Computed values

Compound & Symmetry & Case & Method & Remark & Result \\
\hline
monoclinic wolframite-type CuWO4 & P2/c & +3% biaxial strain in the (010) plane, other dimensions held & HSE & not the ground state; doubtful: two programs disagree under PBEsol & energy relative to the unstrained cell 17.15 meV/atom; mean in-plane stress, positive in tension 7.747 GPa \\
Nd3SrN & #221 & - & GGA-PBEsol & - & net moment 2.5 μB per atom \\
ordered Ga0.25In0.75As & #31 & - & r²SCAN & without LO-TO splitting & top optical phonon 245 cm⁻¹ \\
HfTi2In3 & #164 & - & PET-OMat-S (machine-learned potential) & - & bulk modulus 87 GPa \\
Lu2Se3 & R-3c & - & PET-MAD-S 1.6 (machine-learned potential) & - & lowest optical phonon at the zone centre (negative if imaginary) 58.61 cm⁻¹; mean lattice thermal conductivity at 300 K 3.417 W/(m K); lattice thermal conductivity across the c axis at 300 K 3.056 W/(m K); lattice thermal conductivity along the c axis at 300 K 4.139 W/(m K); mean lattice thermal conductivity at 300 K with a single isotope of each element 3.445 W/(m K) \\
Li3Al & #225 & - & r²SCAN & without LO-TO splitting & top optical phonon 385 cm⁻¹ \\
Sn2In2STe4 & #164 & - & r2SCAN+rVV10 & - & volume 30 Å³ per atom \\
MoAlB4 & P6/mmm & - & RPA@r2SCAN & - & energy of formation -0.2 eV per atom \\
Ti2PdPtZn2In2 & P-4m2 & - & HSE & - & lowest optical phonon at the zone centre (negative if imaginary) -27.41 cm⁻¹ \\
Ba4PCl5 & #71 & - & N12 & doubtful: it includes the strain energy of another functional's geometry & energy of formation -2.1 eV per atom \\
YSbS3 & P21/m & - & r2SCAN+SOC & - & energy of formation -1.3 eV per atom \\
nickel diantimonide (NiSb2) & #225 & at the lattice parameters of PtSb2 & WC & - & density of states within about 0.2 eV of the Fermi level 0.433 states/eV per atom; mean Fermi velocity 5.680 10⁵ m/s; largest spin moment on one atom 0.000 μB \\
VIr2Rh & #123 & +2% (110) biaxial strain, out-of-plane dimension fixed & DFT-LDA & - & density of states within about 0.2 eV of the Fermi level 0.576 states/eV per atom; mean Fermi velocity 4.703 10⁵ m/s; energy relative to the unstrained cell 26.51 meV/atom; mean in-plane stress, positive in tension 15.37 GPa \\
Ba2Sc2P2O & #139 & - & HSE & doubtful: it includes the strain energy of another functional's geometry & energy of formation -1.8 eV per atom \\
LiBa2TiO6 & #225 & at the lattice parameters of LiBa2RuO6 & WC & doubtful: a missing or small moment may come from starting with too little spin, or none & density of states within about 0.2 eV of the Fermi level 1.291 states/eV per atom; largest spin moment on one atom 0.000 μB \\
CdPb2Se3 & P-3m1 & - & GGA-PBEsol & - & energy of formation -0.5 eV per atom \\
Mg2BeS3 & #9 & +4.5% [010]/[001] shear strain & PBEsol0 & - & calculated band gap 4.9 eV \\
Ca4AuZn & #123 & - & r²SCAN & - & resistivity at 300 K 19 μΩ cm \\
YAlN2 & #12 & - & DFT-LDA & - & bulk modulus 138 GPa \\
Cu2GaAlS4 & #121 & - & DFT-LDA & - & energy of formation -0.8 eV per atom \\
Cd3ZnSeTe3 & #160 & biaxially strained by -1.5% in the (10-10) plane & r²SCAN & - & volume 31 Å³ per atom \\
YZrSn & P4/nmm & - & optB88-vdW & - & density of states within about 0.2 eV of the Fermi level 0.807 states/eV per atom \\
Mg6SSe2Te3 & #6 & biaxially strained by -2.4% in the (100) plane & PET-OMAD-S (machine-learned potential) & - & energy relative to the unstrained cell 6.004 meV/atom; mean in-plane stress, positive in tension -1.390 GPa \\
Ga4Al2P3As3 & P-4m2 & +4.5% uniaxial strain along [100], other dimensions held & PET-OMat-S (machine-learned potential) & - & energy relative to the unstrained cell 17.46 meV/atom; uniaxial stress, positive in tension 5.383 GPa \\